With MACE-MPA-0 (machine-learned potential), we obtain for MnFeF4 (Cmmm) a shear modulus (Hill average) of 30.16 GPa and a Young's modulus (Hill average) of 80.64 GPa.
With HSE06 hybrid DFT, we obtain for ScBN2 (Pmm2) a calculated band gap of 1.2 eV.